[PBEsol] Pd3AgZn (C2/m), Cd substituting for Ag, 1 in 6: average DOS within approximately ±0.4 eV of the Fermi level = 0.458 states/eV per atom
[r2SCAN] BaGe2 (P6/mmm, #191) (remark: doubtful): average DOS within approximately ±0.4 eV of the Fermi level = 0.514 states/eV per atom
[r2SCAN] Co3Cu3Ni (R3m, #160): average DOS within approximately ±0.4 eV of the Fermi level = 0.726 states/eV per atom, spin polarisation in the vicinity of the Fermi level = -62.77 %, maximum site-projected spin moment = 1.879 Bohr magnetons
[HSE06] Co5Mn4Ni (P4/mmm, #123), Fe atom occupying a Mn lattice site (Fe_Mn) (14-fold site), doped with 25% iron (remark: doubtful: the cell isn't fully relaxed): average DOS within approximately ±0.4 eV of the Fermi level = 0.281 states/eV per atom, spin polarisation in the vicinity of the Fermi level = -14.56 %, M_tot per cell = 24.42 Bohr magnetons, maximum site-projected spin moment = 3.932 Bohr magnetons
[HSE06] CrPd14Te (P4/mmm, #123): average DOS within approximately ±0.4 eV of the Fermi level = 0.697 states/eV per atom, spin polarisation in the vicinity of the Fermi level = 40.93 %, maximum site-projected spin moment = 3.686 Bohr magnetons
[OFR2] MoRuTi2 (P4/mmm, #123), neutral Ru vacancy (V_Ru), 32-atom supercell: average DOS within approximately ±0.4 eV of the Fermi level = 0.975 states/eV per atom
[rVV10] Hf2Se10TiZr2 (P3m1, #156), neutral Hf vacancy (V_Hf) (site 2 of 2), 45-atom supercell: average DOS within approximately ±0.4 eV of the Fermi level = 0.389 states/eV per atom
[HSE06] Ba2Pd9Sr (C2/m, #12), neutral Sr self-interstitial (Sr_i), 36-atom supercell: average DOS within approximately ±0.4 eV of the Fermi level = 0.376 states/eV per atom
[rVV10] MoS3SeV (P3m1, #156): average DOS within approximately ±0.4 eV of the Fermi level = 0.248 states/eV per atom, spin polarisation in the vicinity of the Fermi level = -33.69 %, maximum site-projected spin moment = 0.816 Bohr magnetons
[r2SCAN] Hf2S (P63/mmc, #194), F atom occupying a S lattice site (F_S), substituted fraction x = 1/8: average DOS within approximately ±0.4 eV of the Fermi level = 0.526 states/eV per atom
[OFR2] Nb6Sn6Sr (P6/mmm, #191): average DOS within approximately ±0.4 eV of the Fermi level = 0.566 states/eV per atom
[PBEsol] SrY4Se5 (R-3m), Lu substituting for Y (site 2 of 2), 25% Lu: average DOS within approximately ±0.4 eV of the Fermi level = 0.403 states/eV per atom
[AM05] OTi3Zr (Pm-3m, #221): average DOS within approximately ±0.4 eV of the Fermi level = 0.942 states/eV per atom
[GAM] GaGe7Ti4 (C2, #5): average DOS within approximately ±0.4 eV of the Fermi level = 0.289 states/eV per atom
[PBEsol] Fe3Ni2PdPt (P-1, #2): average DOS within approximately ±0.4 eV of the Fermi level = 1.022 states/eV per atom, spin polarisation in the vicinity of the Fermi level = -43.06 %, maximum site-projected spin moment = 2.812 Bohr magnetons, excess enthalpy over a mechanical mixture of C2/m Fe3Pt2Ni2 and C2/m Fe3Pd2Ni2 = -2.326 meV atom⁻¹
[rev-vdW-DF2] Cu6MgSi2 (P4/mmm, #123), neutral Si vacancy (V_Si), 36-atom supercell: average DOS within approximately ±0.4 eV of the Fermi level = 0.290 states/eV per atom
[PBEsol] Al2CaNi3 (P6/mmm, #191), Ba atom occupying a Ca lattice site (Ba_Ca), substituted fraction x = 1/6: average DOS within approximately ±0.4 eV of the Fermi level = 0.458 states/eV per atom
[LDA] VTe2 (P-3m1): average DOS within approximately ±0.4 eV of the Fermi level = 0.807 states/eV per atom, spin polarisation in the vicinity of the Fermi level = 8.03 %, maximum site-projected spin moment = 0.503 Bohr magnetons
[r²SCAN+rVV10] CrN4Ti2Zr (P4/mmm, #123), neutral Zr vacancy (V_Zr), 32-atom supercell: average DOS within approximately ±0.4 eV of the Fermi level = 0.373 states/eV per atom, spin polarisation in the vicinity of the Fermi level = 9.14 %, maximum site-projected spin moment = 2.573 Bohr magnetons
[r²SCAN+SOC] InLa2Pd3Si4 (P-4m2, #115), neutral Si vacancy (V_Si) (site 3 of 3), 30-atom supercell: average DOS within approximately ±0.4 eV of the Fermi level = 0.369 states/eV per atom
[r2SCAN] In2Ir5Sn5 (I4mm, #107), neutral In-on-Ir antisite (In_Ir) (9-fold site), 36-atom supercell: average DOS within approximately ±0.4 eV of the Fermi level = 0.352 states/eV per atom
[r²SCAN+rVV10] Hf2Ni4Si4Zr (C2/m, #12): average DOS within approximately ±0.4 eV of the Fermi level = 0.345 states/eV per atom
[PBEsol] AlAu2BaSn (P4/nmm, #129), neutral Sn-on-Au antisite (Sn_Au) (9-fold site), 30-atom supercell (remark: doubtful: a label or description may not fit the structure that was computed): average DOS within approximately ±0.4 eV of the Fermi level = 0.503 states/eV per atom
[r²SCAN+rVV10] L12 AuCu3 (Pm-3m): average DOS within approximately ±0.4 eV of the Fermi level = 0.284 states/eV per atom
[PBEsol] FeIn2S4 (I-42m), neutral S interstitial, 35-atom cell: average DOS within approximately ±0.4 eV of the Fermi level = 0.369 states/eV per atom, spin polarisation in the vicinity of the Fermi level = -89.76 %, M_tot per cell = 18.01 Bohr magnetons, maximum site-projected spin moment = 3.061 Bohr magnetons
[HSE06] Au9Ag2Sn (P4/mmm), neutral Ag-on-Au antisite (site 3 of 4), 24-atom cell: average DOS within approximately ±0.4 eV of the Fermi level = 0.275 states/eV per atom
[HSE06] Hf6NbC4N3 (Cm): average DOS within approximately ±0.4 eV of the Fermi level = 0.174 states/eV per atom
[LDA] Se2V3 (I4/mmm, #139): average DOS within approximately ±0.4 eV of the Fermi level = 0.772 states/eV per atom
[mBEEF] PdAu (C2/m), neutral O interstitial, 36-atom cell: average DOS within approximately ±0.4 eV of the Fermi level = 0.770 states/eV per atom
[r2SCAN] La2Rh4InSn3 (P-4m2), neutral In-on-Sn antisite (5-fold site), 30-atom cell: average DOS within approximately ±0.4 eV of the Fermi level = 0.656 states/eV per atom
[HSEsol] FeGa5Zr (P4/mmm, #123): average DOS within approximately ±0.4 eV of the Fermi level = 0.284 states/eV per atom
[r2SCAN] Ti2Ta5Nb (I4/mmm), neutral Ta-on-Ti antisite, 32-atom cell: average DOS within approximately ±0.4 eV of the Fermi level = 1.415 states/eV per atom